DFT results

According to r2SCAN+D4, triclinic SbNH3Cl5 in No. 1 has a volume per atom of 21.9 Å^3/atom.
At the r²SCAN level, rhombohedral LiHgO in No. 166 shows a volume per atom of 14.9 Å^3/atom.